First-principles data

r²SCAN gives In3PAs2 in No. 25 (remark: without LO-TO splitting) a top zone-centre optical mode of 321 cm⁻¹.
PBEsol gives Gd3As2Bi in No. 164 a bulk elastic modulus of 70 GPa.
rVV10 gives TiPtS2Se2 in P-3m1 (at 6 GPa) a min. optical phonon freq. at Γ (imag. as negative) of 52.48 cm⁻¹.
PET-OMAD-S (machine-learned potential) gives RhTiSc in No. 129 a bulk elastic modulus of 103 GPa.
rev-vdW-DF2 gives InZnHfSc in No. 99 a cell volume per atom of 19.7 A^3/atom.
HSE06 gives MgSr3O in No. 221 an E_f of -1.04 eV/atom.
r²SCAN predicts that ordered NaAl0.5In0.5H4 in No. 38 has a maximum zone-centre phonon frequency ω_max of the modelled cell of 1834 cm⁻¹ and a formation energy referenced to the Cmcm phases of NaInH4 and NaAlH4 of 2.245 meV/atom.
MACE-MPA-0 (machine-learned potential) predicts that MoAs2 in No. 194 (fixed CrAs2 cell) (remark: doubtful: it relaxed to a cell whose proportions differ from the given one's by over 8%; without LO-TO splitting) has a top zone-centre optical mode of 402 cm⁻¹.
PBEsol predicts that Ga2Sr3As4 in No. 12 has a D(E) averaged from about 0.2 eV below to about 0.2 eV above EF of 0.103 states/eV per atom.
PBEsol gives Y2IrCuC in P4/mmm an E_f of -0.46 eV/atom.
PBEsol predicts that ordered HgS0.75Te0.125Se0.125 in No. 6 has a cell volume per atom of 26.8 A^3/atom.
HSE06 gives GaK4Br5 in No. 79 (ε_biax = +2% in the (001) plane) a theoretical lowest direct band-gap energy E_dir of 4.430 eV.